{"formula": "dirubidium pentafluoroaluminate", "sg": "#123", "xc": "DFT-HSE06", "theoretical bandgap energy [eV]": 8.34}
{"formula": "Pb2Y2O7", "sg": "#227", "xc": "DFT-r2SCAN", "largest eigenvalue of κ_lat (r2SCAN, phonon BTE, T = 300 K) [W/m·K]": 4.62}
{"formula": "Sc6ReO12", "sg": "#148", "case": "temperature: 300", "xc": "Boltzmann equation in the hybrid HSE06", "average phonon linewidth-to-frequency ratio at 300 K from the Boltzmann transport equation with HSE06 [%]": 3.77, "coherence (tunnelling) conductivity normalised to total κ_L at 300 K (HSE06 + BTE) [%]": 20.80}
{"formula": "TiTaTc2", "sg": "Fm-3m", "xc": "the Boltzmann equation for a metal (r²SCAN, scaled by Ziman's formula, with PBEsol's spin-orbit correction)", "electron-phonon resistivity at 77 K in the Ziman approximation [uOhm cm]": 1.06}
{"formula": "Hf2NbIn", "sg": "#63", "xc": "DFT-r2SCAN", "mean atomic volume [Å³/atom]": 20.6}
{"formula": "Nd6Zn5", "sg": "I4/mmm", "xc": "DFT-PBEsol", "remark": "4f moments left out", "net spin moment [μB per atom]": 0.00}
{"formula": "ordered ZnTe0.25Se0.5S0.25", "sg": "#160", "case": "temperature: 300", "xc": "Boltzmann equation in r²SCAN", "Tr(κ_L)/3 at 300 K from DFT (r2SCAN) and the Boltzmann transport equation [W/m·K]": 10.05, "κ_lat along the lowest-conductivity axis (T = 300 K, BTE, r²SCAN) [W/m·K]": 8.72, "max/min LTC anisotropy at 300 K (DFT-r2SCAN + BTE)": 1.23, "mode-averaged phonon linewidth normalized by frequency at 300 K with the r2SCAN meta-GGA [%]": 1.6}
{"formula": "LaCdAsO", "sg": "P4/nmm", "xc": "DFT-r2SCAN", "mean atomic volume [Å³/atom]": 20.8}
{"formula": "InSbSe", "sg": "#6", "xc": "r²SCAN+rVV10", "ρ [g/cm3]": 5.23, "formation energy with respect to competing phases [meV/atom]": 29, "crystal binding energy relative to isolated atoms [eV per atom]": 3.12}
{"formula": "ordered Mg0.8Cd0.2Se", "sg": "#36", "xc": "r²SCAN+rVV10, an upper bound", "polarisation switching energy barrier E_b [meV/atom]": 59.1}
{"formula": "strontium metavanadate", "sg": "#15", "xc": "r²SCAN+U", "ρ [g/cm3]": 2.98, "formation energy with respect to competing phases [meV/atom]": 24}
{"formula": "BaPtIn3", "sg": "I4mm", "xc": "the Boltzmann equation for a metal (r²SCAN, scaled by Ziman's formula, with PBEsol's spin-orbit correction)", "r2SCAN Ziman electron-phonon resistivity at 77 K, SOC-corrected where applicable [uOhm cm]": 5.30}
{"formula": "LiCuCO3", "sg": "Ibca", "xc": "DFT-HSE06", "theoretical smallest direct band-gap energy E_g,dir [eV]": 4.33, "ρ [g/cm3]": 3.26, "formation energy with respect to competing phases [meV/atom]": 50}
{"formula": "CaFe2O4-type magnesium aluminium oxide", "measured": "bulk modulus = 213 GPa (calcium ferrite type, equation-of-state fit, K' fixed to 4)", "xc": "PBEsol, Reuss's bound at 300 K", "PBEsol Reuss bulk modulus K_R at 300 K [GPa]": 193.1}
{"formula": "Ca2Cu2Ga", "sg": "#71", "xc": "DFT-r2SCAN", "formation enthalpy [eV per atom]": -0.30}
{"formula": "SrSi6N8", "sg": "#44", "case": "temperature: 300", "xc": "Boltzmann equation in PET-MAD, on a structure that the potential relaxed and DFT didn't", "off-diagonal fraction κ_OD/κ_L at 300 K (phonon Boltzmann transport, MLFF) [%]": 3.94, "τ_4ph⁻¹/τ_tot⁻¹ for heat-carrying phonons at T = 300 K (machine-learned potential, Boltzmann equation) [%]": 8.8, "thermal-conductivity-weighted median phonon mean free path at 300 K from the BTE with a machine-learning interatomic potential [nm]": 14.9, "phonon thermal conductivity along a at 300 K from the BTE with MLIP force constants [W/m·K]": 11.92, "lattice contribution to the thermal conductivity along b at 300 K (Boltzmann transport, ML interatomic potential) [W/m·K]": 7.08, "lattice thermal conductivity along the c axis at 300 K (BTE, MLIP) [W/m·K]": 13.23}
{"formula": "ZnInAsSe", "sg": "#31", "case": "temperature: 600, bands: hse06, carriers: holes, doping: 19", "xc": "AMSET without the carriers' screening of phonons (r²SCAN's bands fitted to HSE06's, with spin-orbit coupling)", "Seebeck coefficient calculated with AMSET at 600 K and a hole concentration of 10¹⁹ cm⁻³ [μV/K]": 352, "AMSET power factor S²σ at optimal hole doping at 600 K [μW/(cm K²)]": 12.5, "maximum p-type power factor along the best axis at 600 K from AMSET [μW/(cm K²)]": 28.8, "ratio of the maximum p-type power factor along the best axis to the worst-axis power factor at the same carrier concentration (AMSET, 600 K)": 23.0, "ZT_max (p-type, T = 600 K, κ_ph assumed)": 0.59}
{"formula": "AgCd2GaO4", "sg": "#121", "xc": "DFT-r2SCAN", "formation enthalpy [eV per atom]": -1.25}
{"formula": "ZnO", "sg": "F-43m", "xc": "r²SCAN+rVV10, an upper bound", "ferroelectric double-well depth [meV/atom]": 0.0, "polarisation switching energy barrier E_b [meV/atom]": 0.0}
{"formula": "hexagonal La2O3", "sg": "P-3m1", "case": "(11-22) surface", "xc": "r²SCAN+rVV10", "surface energy γ [J/m2]": 1.21}
{"formula": "Ca2Pd3", "sg": "#71", "xc": "linear response in r²SCAN", "electron-phonon interaction constant λ": 0.14}
{"formula": "potassium tetraselenoantimonate", "sg": "#161", "case": "(11-20) slab", "xc": "DFT-r2SCAN", "ionization potential [eV]": 4.24}
{"formula": "RbNTeO3F4", "sg": "P-1", "xc": "DFT-HSE06", "ion-clamped dielectric constant": 2.14, "lowest Γ-point optical vibrational wavenumber [cm⁻¹]": 23, "highest Γ-point phonon frequency including LO–TO splitting [cm⁻¹]": 1608}
{"formula": "Ba6Ga2O", "sg": "#14", "case": "element: H", "xc": "DFT-HSE06", "average binding energy E_b of H inserted into the lattice voids [eV]": 1.04, "volumetric swelling on hydrogen uptake [%]": -5.4, "theoretical band gap after filling with hydrogen [eV]": 0.00}